[DFT-r2SCAN] Al₃AsSb₂ (I-4m2, No. 119), uniaxially strained by -1.5% along [001]: strain energy = 1.223 meV/atom, σ (uniaxial, tension positive) = -0.943 GPa
[PBEsol+D3(BJ)] CuSn (P2/m): E_form = 0.1 eV atom⁻¹
[MS1] Rb₂HfIBr₅ (I4mm, No. 107): E_form = -1.7 eV atom⁻¹
[PET-MAD-S 1.6 (machine-learned potential)] Cu₂CdPbS₂Se₂ (C2, No. 5), +2.4% shear deformation between [010] and [100] (remark: without LO-TO splitting): ω_max(Γ) = 284 cm-1
[DFT (LDA)] Ti₂AlCu (P4/mmm, No. 123): density of states within about 0.2 eV of the Fermi energy = 1.177 states/eV per atom, mean magnitude of the group velocity on the Fermi surface = 2.963 10⁵ m/s
[DFT-r2SCAN] NaBC (P6₃/mmc, No. 194), -1.5% equibiaxial strain in (0001) (remark: without LO-TO splitting): ω_max(Γ) = 1140 cm-1
[OFR2] TiRuAl₂ (P4/mmm, No. 123): E_form = -0.5 eV atom⁻¹
[DFT-PBEsol] CsAlTe₂ (Ama2, No. 40) (remark: without LO-TO splitting): ω_max(Γ) = 363 cm-1